Computed values

Within HSE06, CsMg₄P₃ (space group P4/mmm) is found to have a computed least direct gap of 2.10 eV.